First-principles data

According to r²SCAN, near-interface C_O after H addition in a stack of amorphous Al2O3 on (001)-oriented bixbyite In2O3 (0.4 Å from interface 1 on the amorphous Al2O3 side) (remark: one site in one model; one charge is only metastable; the passivant doesn't stay bonded at the defect; the defect moves or rebonds away from this site; includes a wider rearrangement of the stack; an unsure charge correction; the same calculation in HSE06 missed its lab check) has a transition level above valence band of bixbyite In2O3 (+5/+4) of 3.01 eV.
According to r²SCAN on r²SCAN+rVV10 geometries, a surface O atom (bonded to H and 2 Hf; 0.1 Å above the adsorbate-free surface's top heavy atom) beside reacted H2O2 (split into HO2 (on Hf) and H (on O)) on bare monoclinic HfO2(001) (coverage 0.95 per nm²) (remark: the surface is metastable, as it has a lower form; other products may be lower) has a Bader charge of O (ground state) of -1.30 e and a Bader charge of O (with the core hole, counting its charge) of -0.79 e.
According to binary-encounter-Bethe (BEB) theory on G0W0 levels//ωB97X-D3(BJ), gaseous TiFCl3 (name: trichlorofluorotitanium) (remark: not checked against measurements) has an electron-impact ionization rate coefficient (Maxwellian electrons, kT = 2 eV) of 1.7e-16 m³/s, an electron-impact ionization rate coefficient (Maxwellian electrons, kT = 3 eV) of 1.9e-15 m³/s, an electron-impact ionization rate coefficient (Maxwellian electrons, kT = 5 eV) of 1.5e-14 m³/s and an electron-impact ionization rate coefficient (Maxwellian electrons, kT = 10 eV) of 9e-14 m³/s.
At the r²SCAN level, an In atom (bonded to 6 O; 3.59 Å from the defect) at an O vacancy (charge 0; the missing O was bonded to 2 In, 1 Ga and 1 Zn; nearest metals Ga at 1.4 Å, In at 2.0 Å, In at 2.2 Å, Zn at 2.6 Å and Ga at 3.2 Å) in amorphous In-Ga-Zn-O (In:Ga:Zn = 3:1:1) (remark: such values missed their lab check, which had only other elements; a learned potential made the glass; it may ionize in a larger cell) shows a quadrupole coupling C_Q of ¹¹⁵In of 270 MHz and a field-gradient asymmetry η of 0.89.
At the optB88-vdW//rev-vdW-DF2 level, *CF3CO → *CCF3 + *O over Ir(100) (remark: the same calculation in rev-vdW-DF2 missed its lab check) shows an activation barrier from the adsorbed reactant of 0.60 eV.
At the PBE0-D3(BJ)/SMD//B3LYP-D4 level, the combined attack of H3PO4 and H3O⁺ on a Si(OSiH3)2(OH)-OSiH3 cluster representing SiO2 with Si–O bond rupture in aqueous medium (3 extra explicit H2O, [preassociated etchant] = 1 M, associative alternative to the lowest-energy path found) (remark: this method missed its lab check) shows a Gibbs energy barrier at 25 °C (largest rise from the reactants or any minimum reached first) of 77.7 kJ/mol.
At the ωB97M-V/SMD//B3LYP-D4 level, the aqueous cleavage of the Si-O bond of Si(C6H5)(OH)2-OSiH3 (a cluster model of a low-k film or a silane's monolayer) by HF (3 further explicit waters, etchant at 1 mol/L, associative path) (remark: this method missed its lab check; in ωB97M-V/SMD it lies below a neighboring minimum, so is no barrier from that side) shows a Gibbs energy of the second transition state relative to the separated reactants (H transfer, 25 °C) of 38.7 kJ/mol.
At the PBEsol ΔSCF on r²SCAN geometries level, a Hf atom (bonded to 6 O at 1.98 to 2.28 Å; bonded to the added O; 3.0 Å into the amorphous HfO2 from the electrode's outer plane) at interstitial O (1.9 Å into the amorphous HfO2 from the electrode's outer plane) in a stack of amorphous HfO2 film with TaN(001) top and bottom electrodes and 4.8 × 10¹⁴ cm⁻² of extra oxygen (remark: atoms' shifts narrowly missed their lab check; one small model of the interface; the stack has a lower, rebuilt form; includes a wider rearrangement of the stack; a final state screened by an electron from the metal, up to 1 eV under the poorly screened one; the oxide's binding energies are probably too high) shows a difference of the Hf 4f binding energy from that of gaseous HfF4 (the solid's counted from the Fermi level, and the gas's from the vacuum level) of -8.20 eV.